When barium osmium oxide (Ba$_2$OsO$_6$) (P$\bar{3}$m1) is calculated with DFT-PBEsol, the frequency of the lowest Γ-point optical mode (negative values denote imaginary frequencies) is 92.31 cm⁻¹, the one-third of the trace of the high-frequency dielectric tensor is 6.324 and the isotropically averaged refractive index n(λ → ∞) is 2.515. We ran PET-OMAD-S (machine-learned potential) on NaZr2BiTe2 (R-3m) and found that its frequency of the lowest Γ-point optical mode (negative values denote imaginary frequencies) is 71.38 cm⁻¹. We ran HSE12s+SOC on barium silver silicide (BaAg$_2$Si$_2$) (I4/mmm) and found that its frequency of the lowest Γ-point optical mode (negative values denote imaginary frequencies) is 71.60 cm⁻¹. We ran DFT-r2SCAN on the Zr-Ti-Nb-Au compound ZrTiNbAu (P4mm) and found that its frequency of the lowest Γ-point optical mode (negative values denote imaginary frequencies) is 103.5 cm⁻¹. We ran DFT-PBEsol on CdZn$_2$S$_2$Se (C222) (+0.5% biaxial strain in the (001) plane) and found that its frequency of the lowest Γ-point optical mode (negative values denote imaginary frequencies) is 29.02 cm⁻¹. When vanadium gallium tin carbide (V$_4$GaSnC$_2$) (P$\bar{6}$m2) is calculated with DFT-PBEsol, the frequency of the lowest Γ-point optical mode (negative values denote imaginary frequencies) is 85.02 cm⁻¹. When NaGeH (P2$_1$/m) (on the lattice of NaSnH) is calculated with MACE-MPA-0 (machine-learned potential), the frequency of the lowest Γ-point optical mode (negative values denote imaginary frequencies) is 64.84 cm⁻¹. When copper niobium oxide (CuNbO$_3$) (C2/m) (-1% biaxial strain in the (001) plane) is calculated with MACE-MPA-0+D3(BJ) (machine-learned potential), the frequency of the lowest Γ-point optical mode (negative values denote imaginary frequencies) is 44.56 cm⁻¹. We ran r2SCAN+D3(BJ) on NO$_2$ (nitrogen dioxide) (Im$\bar{3}$) (at 2 GPa) and found that its frequency of the lowest Γ-point optical mode (negative values denote imaginary frequencies) is 81.88 cm⁻¹. When Na$_4$H$_2$O$_2$BrCl (Pm) (-3% uniaxial strain along [010]) is calculated with CAM-B3LYP, the frequency of the lowest Γ-point optical mode (negative values denote imaginary frequencies) is 69.45 cm⁻¹. We ran PET-OMat-S+D3(BJ) (machine-learned potential) on titanium tin sulfide (TiSnS$_4$) (P3m1) (-3% biaxial strain in the (0001) plane) and found that its frequency of the lowest Γ-point optical mode (negative values denote imaginary frequencies) is 20.90 cm⁻¹. When scandium tin telluride (ScSnTe$_3$) (P$\bar{3}$1m) is calculated with r2SCAN+D3(BJ), the frequency of the lowest Γ-point optical mode (negative values denote imaginary frequencies) is 44.07 cm⁻¹. We ran DFT-PBEsol on the Sr-Mg-Zn-Ga compound SrMgZnGa$_2$ (I$\bar{4}$m2) (at 3 GPa) and found that its frequency of the lowest Γ-point optical mode (negative values denote imaginary frequencies) is 97.02 cm⁻¹. When strontium platinum phosphide (SrPtP) (P$\bar{6}$m2) is calculated with DFT-HSE06, the frequency of the lowest Γ-point optical mode (negative values denote imaginary frequencies) is 107.2 cm⁻¹. When TlInCl$_2$F$_4$ (C2/m) is calculated with r2SCAN+D3(BJ)-ATM, the frequency of the lowest Γ-point optical mode (negative values denote imaginary frequencies) is 65.29 cm⁻¹, the one-third of the trace of the high-frequency dielectric tensor is 3.161 and the isotropically averaged refractive index n(λ → ∞) is 1.778. When Ga2TeS (R3m) is calculated with rev-vdW-DF2, the frequency of the lowest Γ-point optical mode (negative values denote imaginary frequencies) is 56.41 cm⁻¹.